CaSi2 (space group R-3m) (0.2 at.% excess Ca) was studied in r2SCAN + dilute-defect thermodynamics (remark: this method missed its lab check on diffusion in compounds; a lower path may exist; may not be converged with the cell's size), where its effective activation energy for diffusion along c via the Ca antisite-vacancy pair at 300 °C (formation + migration) equals 4.41 eV.